| Formula | Case | Functional | Remark | Result |
|---|---|---|---|---|
| slab model of the antipolar orthorhombic Pbca HfO2 (100) surface (free-standing, 6 cation layers) | Miller indices referred to a 10.0 × 5.2 × 5.0 Å cell, 1 HCl adsorbed per 26 Å² surface cell on each side | r2SCAN+rVV10 | not checked against measurements; sensitive to the arrangement of H | magnitude of the difference between its faces' vacuum levels 0.00 eV; change in ionisation energy from the bare film (from the bulk band edge, mean of both faces) 0.67 eV |
| a free-standing (110) film of 6 cation layers cut from tetragonal (P42/nmc) ZrO2 | indexed on a 3.6 × 3.6 × 5.2 Å cell, with 1 HF taken up on each face per 26 Å² cell | r2SCAN on r2SCAN+rVV10 geometries | not checked against measurements; it may have no barrier to the lower form; sensitive to the arrangement of H; only metastable | magnitude of the difference between its faces' vacuum levels 0.01 eV |